- monoclinic Cu2GeS3 (Cc, no. 9), +1.5% equibiaxial strain in (001): DFT (r2SCAN) energy relative to the unstrained structure 4.235 meV per atom, mean in-plane stress σ_∥ (positive = tensile) 2.426 GPa
- CaO, +0.8% equibiaxial strain in (111): DFT-LDA energy relative to the unstrained structure 1.291 meV per atom, mean in-plane stress σ_∥ (positive = tensile) 2.046 GPa